Formula, Space group, Method, Remark, Result
monoclinic MoTaB₂, C2, rev-vdW-DF2, -, electronic density of states near the Fermi level (within about 0.4 eV) 0.358 states/eV per atom
YNiIn2, Cmcm, SCAN, -, electronic density of states near the Fermi level (within about 0.4 eV) 0.427 states/eV per atom
half-Heusler MgCuSb, F4̄3m, hybrid DFT (HSE06), doubtful, electronic density of states near the Fermi level (within about 0.4 eV) 0.082 states/eV per atom
TiSn5In2O2, I4/mmm, r2SCAN+D3(BJ), -, electronic density of states near the Fermi level (within about 0.4 eV) 0.473 states/eV per atom
Al, R-3m, DFT (LDA), -, electronic density of states near the Fermi level (within about 0.4 eV) 0.245 states/eV per atom
WPtMo2S8, P-6m2, r2SCAN+D3(BJ)-ATM, -, electronic density of states near the Fermi level (within about 0.4 eV) 0.213 states/eV per atom
orthorhombic PtNi₃Co₂Fe₂, Fmmm, DFT-PBEsol, -, electronic density of states near the Fermi level (within about 0.4 eV) 0.843 states/eV per atom; spin polarisation in the vicinity of the Fermi level -42.90 %; Hill shear modulus 119.1 GPa; Young's modulus E in the Hill approximation 304.9 GPa; ω_max(Γ) of the simulation cell 306.5 1/cm; largest local spin magnetic moment μ_spin 2.803 μB
MnP2, P6/mmm, r2SCAN+rVV10, not the ground state, electronic density of states near the Fermi level (within about 0.4 eV) 0.586 states/eV per atom; largest local spin magnetic moment μ_spin 4.139 μB
orthorhombic GaTi₅, Cmmm, DFT-PBEsol, -, electronic density of states near the Fermi level (within about 0.4 eV) 1.256 states/eV per atom; ω_max(Γ) of the simulation cell 258.2 1/cm
L12 PtPd3, Pm-3m, vdW-DF-cx, -, electronic density of states near the Fermi level (within about 0.4 eV) 1.657 states/eV per atom
Al2Co, P4/mmm, DFT-PBEsol, -, electronic density of states near the Fermi level (within about 0.4 eV) 0.448 states/eV per atom; Hill shear modulus 79.23 GPa; Young's modulus E in the Hill approximation 198.0 GPa; ω_max(Γ) of the simulation cell 417.4 1/cm; directionally averaged bare plasma frequency 5.908 eV; intraband plasma energy for polarisation parallel to the basal plane 6.467 eV
YLu3Sb2Te2, Cm, DFT-PBEsol, -, electronic density of states near the Fermi level (within about 0.4 eV) 0.386 states/eV per atom; Hill shear modulus 37.14 GPa; Young's modulus E in the Hill approximation 94.27 GPa; ω_max(Γ) of the simulation cell 174.6 1/cm; ΔH_mix relative to Y₂SbTe (R3̄m) and Lu₂SbTe (R3̄m) -0.340 meV/atom; Poisson's ratio (Hill) 0.269